Simulation summary

reaction Mo(N(CH3)2)N* → Mo(N(CH3)2)* + N* on Mo/N-terminated β-Mo2N(001)
functional: rev-vdW-DF2
Mo-N distance in the transition state (breaking bond): 2.77 Å
magnitude of the transition state's imaginary frequency (rigid slab): 53 cm-1
net Bader charge on the adsorbate in the transition state: -1.09 e
zero-point correction to the forward barrier: -0.04 eV

the reaction Mo((CH3)3CN)2(N(CH3)2)2* → Mo((CH3)3CN)2(N(CH3)2)* + N(CH3)2* on Mo(110) precovered with 24.0 B per nm², 1.75 nm² cell
functional: rev-vdW-DF2
remark: the search may have missed a lower arrangement of the layer
Mo-N distance in the transition state (breaking bond): 2.90 Å
magnitude of the transition state's imaginary frequency (rigid slab): 85 cm-1
net Bader charge on the adsorbate in the transition state: -0.29 e
zero-point correction to the forward barrier: -0.01 eV